Computed values

HSE06 run on monoclinic Co₂Mn₂Ni₃Pt (space group C2/m, no. 12) (remark: not the ground state; doubtful: it includes the strain energy of another functional's geometry) finished: energy of formation = -0.1 eV per atom
HSE06 run on CsRb4CuSb2 (space group R-3m), +1.5% shear strain between [0001] and [1-100] finished: mean distance to the nearest neighbour = 3.285 Å, shortest distance from Cu to its first shell of neighbours = 2.510 Å, longest distance from Cu to its first shell of neighbours = 2.510 Å
HISS run on tetragonal Al₈Ni₃Rh₃Ru₂ (space group P4/mmm, no. 123), +0.5% equibiaxial strain in (001) finished: computed band gap = 0.0 eV
PBEsol run on cubic NbNi₇ (space group Fm-3m, no. 225) finished: density of states within about 0.2 eV of the Fermi level = 1.274 states/eV per atom, spin polarisation near the Fermi level = -22.62 %, largest spin moment on one atom = 0.336 μB
PBEsol run on Ti2Pd3NiGe3 (space group Amm2) finished: energy of formation = -0.5 eV per atom
r²SCAN+SOC run on trigonal GeSeZn (space group P3m1, no. 156) finished: density of states within about 0.2 eV of the Fermi level = 0.313 states/eV per atom, mean Fermi velocity = 8.230 10⁵ m/s
PBEsol run on orthorhombic Cu₄Zn₃ (space group Immm, no. 71), at p = 5 GPa finished: volume = 12 Å³ per atom
B3LYP run on trigonal As₂Ge₂Te₅ (space group P-3m1, no. 164), +1.5% strain applied along the [0001] axis finished: computed band gap = 1.1 eV
PBEsol run on cubic Au₃Cr (space group Pm-3m, no. 221) finished: bulk modulus = 158 GPa
r²SCAN run on tetragonal HfSiV (space group P4/nmm, no. 129) finished: bulk modulus = 174 GPa
Stillinger-Weber (force field) run on rhombohedral Cd₂Se₇Zn₅ (space group R3m, no. 160) finished: shear modulus (Hill average) = 29.53 GPa, Young's modulus (Hill average) = 76.51 GPa, elastic constant C11 = 113.8 GPa, elastic constant C12 = 45.53 GPa, elastic constant C13 = 37.19 GPa, elastic constant C33 = 97.02 GPa
MS-PBEl run on Fe2Co9Pd (space group P3m1) (remark: doubtful: it includes the strain energy of another functional's geometry) finished: energy of formation = 0.1 eV per atom
PBEsol run on monoclinic C₃Cr₂Ta₂ (space group C2/m, no. 12) finished: energy of formation = -0.5 eV per atom
optB88-vdW run on monoclinic Hg₂La₃Sn₄ (space group C2/m, no. 12) finished: computed band gap = 0.0 eV
TM run on tetragonal AlAu₂BaSn (space group P4/nmm, no. 129), at p = 1 GPa finished: density of states within about 0.2 eV of the Fermi level = 0.565 states/eV per atom
r²SCAN run on orthorhombic In₂NiPd (space group Pmm2, no. 25) finished: density of states within about 0.4 eV of the Fermi level = 0.393 states/eV per atom
PBEsol run on monoclinic LuNb₂ScSi₂ (space group P2₁/m, no. 11) finished: density of states within about 0.4 eV of the Fermi level = 0.721 states/eV per atom
HSE06 run on monoclinic Ag₂HfS₂Se (space group C2/m, no. 12), +2% strain applied along the [010] axis finished: lattice constant a = 19.45 Å, lattice constant b = 3.925 Å, lattice constant c = 7.327 Å, density = 6.380 g/cm³, mean distance to the nearest neighbour = 2.476 Å, shortest distance from Se to its first shell of neighbours = 2.564 Å
LDA run on tetragonal AlMg₆Sn (space group P4/mmm, no. 123) (remark: doubtful: the k-mesh, or the interpolation on it, may be too coarse) finished: elastic constant C44 = 22.00 GPa
r²SCAN run on monoclinic GaO₄Sb (space group C2/m, no. 12), [010]–[001] shear strain: +2.25% finished: energy relative to the unstrained cell = 1.067 meV/atom, shear stress = 1.167 GPa
r²SCAN run on trigonal Al₂BiLaO₆ (space group P-3m1, no. 164) finished: volume = 13 Å³ per atom
PBEsol run on monoclinic In₆S₇ (space group P2₁/m, no. 11), -1.5% equibiaxial strain in (001) (remark: doubtful: the gap is so narrow that the bands may be inverted) finished: mean electron mass = 0.52 electron masses
PBEsol run on U2PdC2 (space group I4/mmm) (remark: doubtful) finished: largest spin moment on one atom = 0.922 μB
r²SCAN+rVV10 run on MnC18N5H16O4 (space group P-1) finished: mean electron mass = 2.67 electron masses